Simulation summary

tetragonal FeIn(AsO₄)₂ (I-4m2, No. 119) / r2SCAN+U and HSE06 / total (electronic + ionic) dielectric constant: 17